Calculated properties

With r2SCAN, we obtain for BaPd5Sb4 (C2/m) an E_form of -0.54 eV atom⁻¹.
With r2SCAN, we obtain for MgGa6Al5Nb3O24 (Cm) an optical permittivity ε_opt of 4.15, a frequency of the lowest-lying optical mode of 55 cm^-1, a highest zone-centre phonon wavenumber with the longitudinal-optical (LO) correction of 862 cm^-1, a max. principal BEC of Nb of 12.41 e and a highest principal index of refraction of 2.29.
Calculations on AlAsO4 (Cmmm) (temperature: 300, grain: 20, mass of: As, mass: 27.0) with Boltzmann equation in r²SCAN, with As's mass set to 27 yield an average lattice thermal conductivity at room temperature (BTE, r2SCAN) with the atomic mass of one element changed of 60.96 W/mK, a lattice thermal conductivity along the most conductive direction at room temperature (BTE, r2SCAN, atomic mass of one element changed) of 84.92 W/mK, a lattice thermal conductivity along the least conductive direction at room temperature (BTE, r2SCAN, one element's atomic mass modified) of 32.31 W/mK, a lattice thermal conductivity anisotropy κ_max/κ_min at room temperature with one element's mass changed (BTE, r2SCAN) of 2.63, a κ_lat (avg., isotopically pure, 300 K, r2SCAN-BTE, mass of one element modified) of 61.17 W/mK and a mean relative phonon linewidth at room temperature (BTE, r2SCAN, one element's mass changed) of 0.68 %.
With r2SCAN, we obtain for Al4B6O15 (R3) a static relative permittivity of 5.5.